Q: What does r²SCAN on HSE06 geometries give for the Mg-Nb pair (Mg_Zr–Nb_Zr) in monoclinic ZrO2 (charge -2, spin 1/2, about C1 symmetry, nucleus: Zr with 7 O at 2.06 to 2.28 Å, 3.44 Å from the atom with the most spin) (remark: hardly checked against measurements for such a metal; the isotropic part lacks core polarization; in a test radical the isotropic part was over 25% off the all-electron value)?
A: The ⁹¹Zr dipolar hyperfine term T (A∥ = a_iso + 2T) is 0.50 MHz.

Q: What does r²SCAN on HSE06 geometries give for the Al-W pair (Al_Hf–W_Hf) in ordered Hf0.5Zr0.5O2 in Pc, #7 (polar orthorhombic phase, Hf and Zr in alternate (001) planes, charge -2, spin 3/2, about C1 symmetry, nucleus: Zr with 7 O at 2.05 to 2.29 Å, 3.42 Å from the atom with the most spin) (remark: hardly checked against measurements for such a metal; the isotropic part lacks core polarization; in a test radical the isotropic part was over 25% off the all-electron value)?
A: The ⁹¹Zr dipolar hyperfine term T (A∥ = a_iso + 2T) is -0.28 MHz.

Task: estimate the DD-PBE0 on HSE06 geometries result for the Y-Y pair (Y_Zr–Y_Zr) in ZrSiO4 in I4_1/amd, #141 (charge -1, spin 1/2, about Cs symmetry, nucleus: Zr with 8 O at 2.12 to 2.30 Å, 4.1 Å from the atom with the most spin) (remark: the isotropic part lacks core polarization).
Answer: ⁹¹Zr dipolar hyperfine term T (A∥ = a_iso + 2T) -0.24 MHz

Q: What does PBEsol on HSE06 geometries give for O on N's site next to Zr on Al's site in wurtzite AlN in P63mc (charge +1, spin 1/2, about Cs symmetry, nucleus: Zr with 4 N at 2.04 to 2.69 Å and 1 O at 2.20 Å, part of the defect and with the most spin) (remark: hardly checked against measurements for such a metal; the orbital term is left out, and may be large; the isotropic part lacks core polarization)?
A: The ⁹¹Zr dipolar hyperfine term T (A∥ = a_iso + 2T) is 20.0 MHz.